DFT results

Co<sub>4</sub>NiSi<sub>10</sub> [P-1, No. 2], Ir-for-Co substitution (site 2 of 2), 1 in 8 | PBE | substitution energy 0.12 eV